Computed values

Within HSEsol, the (100) face of YWN3 in Ama2, No. 40 (thickness t = 3.7 Å) is found to have an electron affinity of 2.59 eV.